{"compound": "Sc4SeS3", "space_group": "Pm-3m", "system": "Ti substituting for Sc (next to 6 S), 1 in 16", "method": "HSE", "remark": "doubtful: it includes the strain energy of another functional's geometry", "energy of substitution [eV]": 1.5}
{"compound": "Sn4SSe7", "space_group": "Cm", "method": "r2SCAN-L", "remark": "doubtful", "electron effective mass m* [m_e]": 0.36}
{"compound": "tetragonal RhCo₂(101)", "space_group": "P4/nmm, #129", "system": "10.0 Å thick layer", "method": "r²SCAN", "magnetic moment [Bohr magnetons per atom]": 1.5}
{"compound": "monoclinic Mo₂WVSe₅Te₃", "space_group": "Pm, #6", "method": "PET-MAD-S 1.6 (machine-learned potential)", "remark": "doubtful: it includes the strain energy of another functional's geometry", "mixing enthalpy with respect to Pm Mo₃VSe₅Te₃ and Pm W₃VSe₅Te₃ [meV atom⁻¹]": -5.897}